{"compound": "NiAuF6", "space_group": "P-1", "method": "r2SCAN", "rigidity modulus [GPa]": 26, "E [GPa]": 65}
{"compound": "Y3GaO6", "space_group": "Cmc21", "method": "r²SCAN+rVV10", "cell volume per atom [A^3/atom]": 13.1}
{"compound": "HfSeI", "space_group": "P42/mmc", "method": "rev-vdW-DF2", "calculated density [g/cm^3]": 7.86, "signed distance to the hull of all other phases (positive above) [meV atom⁻¹]": -1, "Fermi-level density of states [per eV per atom]": 0.42}
{"compound": "AuAsS", "space_group": "Pca21", "method": "r²SCAN+rVV10", "calculated density [g/cm^3]": 7.70, "signed distance to the hull of all other phases (positive above) [meV atom⁻¹]": 5, "energy of cohesion [eV per atom]": 3.42}